Calculated properties

formula, system, method, minimum Wiberg bond order between Ce and a carboxyl O of the ligand, highest Wiberg bond index for coordination of the ligand's carboxyl oxygen to cerium, lowest Ce–H2O bond order (Wiberg), highest WBI among the Ce–H2O bonds
aqueous [Ce(C2HO4)(H2O)7]²⁺ ion, "capped square antiprismatic, doublet, ligand bound by 2 carboxyl O, protonated at carboxyl O; ligand, in any protonation state: oxalate", ωB97M-V/SMD//B3LYP-D4 with no outer waters, 0.24, 0.38, 0.28, 0.30